DFT results

compound & space group & theory & result \\
\hline
triclinic C$_{9}$H$_{15}$N$_{3}$O$_{6}$S & P$\bar{1}$, #2 & r2SCAN+rVV10 shifted to the HSE06 gap & n$_{∞}$ 1.77; optical dielectric constant 3.13; RI at 589 nm 1.83; Δn (long-wavelength limit) 0.302; optical birefringence at 589 nm 0.378; Abbe no. 14 \\
monoclinic Fe$_{2}$P$_{5}$O$_{16}$ & P2/c, #13 & r2SCAN+U & formation enthalpy -2.20 eV/atom \\
YMg5Sn6 & C2/m & r²SCAN & dip position in the reflection spectrum 610 nm; reflectivity at the bottom of the spectral dip 65 % \\
La3Rh2Ge4 & C2/m & r²SCAN & 4s orbital population per Ge atom (occupied states) 1.4; centre of gravity of the occupied Ge 4s states with respect to the Fermi energy -8.68 eV; 4p orbital population per Ge atom (occupied states) 2.7; centre of gravity of the occupied Ge 4p states with respect to the Fermi energy -2.72 eV \\
tetragonal CdPa$_{2}$NpO$_{8}$ & I$\bar{4}$m2, #119 & r²SCAN & effective mass of conduction electrons within the a–b plane 16 m₀; electron effective mass along c 4.3 m₀ \\
monoclinic La$_{2}$RhCu & P2$_{1}$/m, #11 & r²SCAN & volume per atom 24.4 Å³ per atom \\
orthorhombic Rh$_{2}$SnSi & Pmmn, #59 & r²SCAN & volume per atom 16.4 Å³ per atom \\
tetragonal ScZn$_{8}$ & I4/mmm, #139 & r²SCAN & interband contribution to ε$_{2}$ at 0.5 eV 55; interband contribution to ε$_{2}$ at 0.75 eV 70; interband contribution to ε$_{2}$ at 1 eV 81; interband contribution to ε$_{2}$ at 1.25 eV 65; interband contribution to ε$_{2}$ at 1.5 eV 52; interband contribution to ε$_{2}$ at 2 eV 26 \\